Simulation summary

According to DFT-r2SCAN, a pyrite-type PtBi2(210) slab has a work function of 4.35 eV.

At the DFT-r2SCAN level, a MoMnAs2(10-1) slab (space group P21/m) shows a work function of 4.79 eV.

According to DFT-r2SCAN, a Mn5Ge3(11-22) slab (space group P63/mcm) has a work function of 4.27 eV.

According to DFT-r2SCAN, a MnGaGe(001) slab (space group P4/nmm) has a work function of 4.78 eV.

According to DFT-r2SCAN, a LaPdPtGa2(201) slab (space group P4/nmm) has a work function of 3.61 eV.

According to DFT-r2SCAN, an Ir2Si3(10-14) slab (space group R-3c) has a work function of 4.73 eV.

According to DFT-r2SCAN, a Ti5ON4(010) slab (space group Immm) has a work function of 2.61 eV.

According to DFT-r2SCAN, an YCo3(001) slab (space group Cmcm) has a work function of 2.77 eV.

According to DFT-PBEsol, a ZrNb2C2(10-1) slab (space group C2/c) has a work function of 3.99 eV.

At the DFT-r2SCAN level, a Mg2Ir6B(331) slab (space group Fm-3m) shows a work function of 4.73 eV.

According to DFT-r2SCAN, a CaPtGe(101) slab (space group Pnma) has a work function of 2.87 eV.

At the DFT-r2SCAN level, a Th3B2C3(11-1) slab (space group P2/m) shows a work function of 2.60 eV.

At the DFT-r2SCAN level, an orthorhombic MnNiSi(101) slab shows a work function of 4.35 eV.

At the DFT-r2SCAN level, a β-Ti3Au(100) slab shows a work function of 3.78 eV.

According to DFT-r2SCAN, a Ti5Fe3(001) slab (space group Immm) has a work function of 4.26 eV.

At the DFT-r2SCAN level, a TiW7(113) slab (space group P4/mmm) shows a work function of 4.42 eV.